Computed values

1. BiK2CsF6 [No. 146], at 6 GPa: DFT (r2SCAN) min. optical phonon freq. at Γ (imag. as negative) 77.37 cm⁻¹, average ε_∞ 2.401, zero-frequency electronic refractive index (directional average) 1.549, birefringence n_∥ − n_⊥ relative to the optic axis -0.021
2. In2Pt2CdMg [No. 115], +2% biaxial strain in the (001) plane: DFT (r2SCAN) min. optical phonon freq. at Γ (imag. as negative) 71.49 cm⁻¹
3. Cs2KNaOI2 [Immm], -1.2% biaxial strain in the (001) plane: DFT (r2SCAN) min. optical phonon freq. at Γ (imag. as negative) 24.48 cm⁻¹, average ε_∞ 3.009, zero-frequency electronic refractive index (directional average) 1.735
4. VRu2Zn [Fm-3m], at 10 GPa: DFT-LDA min. optical phonon freq. at Γ (imag. as negative) 176.3 cm⁻¹
5. beta-Sn, +0.5% uniaxial strain along [100]: hybrid DFT (HSE06) min. optical phonon freq. at Γ (imag. as negative) 46.82 cm⁻¹
6. VW3N4 [Amm2]: PET-OMAD-S (machine-learned potential) min. optical phonon freq. at Γ (imag. as negative) 127.1 cm⁻¹
7. half-Heusler PbNiHf: DFT (r2SCAN) min. optical phonon freq. at Γ (imag. as negative) 141.8 cm⁻¹, lattice thermal conductivity at 300 K, averaged over x, y and z 15.88 W/(m K), isotopically pure lattice thermal conductivity κ_pure at 300 K, averaged over x, y and z 16.02 W/(m K)
8. Ti2Si3C5 [P3m1], on the lattice of W2Si3C5: DFT (r2SCAN) min. optical phonon freq. at Γ (imag. as negative) 52.57 cm⁻¹
9. TiHf2Se3Te3 [No. 156], at 1 GPa: rVV10 min. optical phonon freq. at Γ (imag. as negative) 21.10 cm⁻¹
10. ZrHf2Ru [P4mm]: optPBE-vdW min. optical phonon freq. at Γ (imag. as negative) 93.53 cm⁻¹
11. PtPdB2 [No. 119], at 4.5 GPa: PET-MAD-S 1.6 (machine-learned potential) min. optical phonon freq. at Γ (imag. as negative) 125.1 cm⁻¹
12. Li4AgCl5 [R3m], +2% uniaxial strain along [1-100]: DFT (PBEsol) min. optical phonon freq. at Γ (imag. as negative) 20.75 cm⁻¹, average ε_∞ 2.802, zero-frequency electronic refractive index (directional average) 1.674
13. Bi2ScNaO6 [No. 146], +3% biaxial strain in the (0001) plane, other dimensions held: DFT (r2SCAN) min. optical phonon freq. at Γ (imag. as negative) 91.71 cm⁻¹
14. CuNiLaCa [No. 38], -1.5% uniaxial strain along [001]: DFT (PBEsol) min. optical phonon freq. at Γ (imag. as negative) 85.43 cm⁻¹
15. Pt2CoIn [P4/mmm], on the lattice of Pt2AuIn: PET-OMat-S (machine-learned potential) min. optical phonon freq. at Γ (imag. as negative) 59.76 cm⁻¹
16. MoPt2Cu [Pmmm]: PET-OMat-S (machine-learned potential) min. optical phonon freq. at Γ (imag. as negative) 94.34 cm⁻¹
17. Li3AsSe3S [No. 8]: PET-MAD-S 1.6 (machine-learned potential) min. optical phonon freq. at Γ (imag. as negative) 60.96 cm⁻¹
18. AcMgSiBr [No. 166], on the lattice of MgAcGeBr: vdW-DF2 min. optical phonon freq. at Γ (imag. as negative) 33.56 cm⁻¹
19. B3PAsSb [No. 44], at 6 GPa: DFT (PBEsol) min. optical phonon freq. at Γ (imag. as negative) 137.2 cm⁻¹, lattice thermal conductivity at 300 K, averaged over x, y and z 213.6 W/(m K), isotopically pure lattice thermal conductivity κ_pure at 300 K, averaged over x, y and z 254.6 W/(m K)
20. SnThK2S4 [No. 10]: DFT (PBEsol) min. optical phonon freq. at Γ (imag. as negative) 50.12 cm⁻¹, average ε_∞ 6.091, zero-frequency electronic refractive index (directional average) 2.468
21. Ga2CuPdHf [No. 119]: DFT (PBEsol) min. optical phonon freq. at Γ (imag. as negative) 81.01 cm⁻¹
22. Cd2KBO3BrCl [No. 146], on the lattice of RbCd2BO3BrCl: DFT (PBEsol) min. optical phonon freq. at Γ (imag. as negative) 30.25 cm⁻¹
23. Zn3Cd2Se2Te3 [No. 160]: DFT (r2SCAN) min. optical phonon freq. at Γ (imag. as negative) 22.94 cm⁻¹, lattice thermal conductivity at 300 K, averaged over x, y and z 3.365 W/(m K), κ_L (⊥ c, 300 K) 3.811 W/(m K), isotopically pure lattice thermal conductivity κ_pure at 300 K, averaged over x, y and z 3.420 W/(m K)
24. HfO2 [No. 29], +0.5% uniaxial strain along [100]: DFT (r2SCAN) min. optical phonon freq. at Γ (imag. as negative) 121.4 cm⁻¹, lattice thermal conductivity at 300 K, averaged over x, y and z 10.70 W/(m K), isotopically pure lattice thermal conductivity κ_pure at 300 K, averaged over x, y and z 10.73 W/(m K); vs experiment: unstrained HfO2 (phase not stated): thermal conductivity 1.7 W/(m K) (typical insulator ceramic)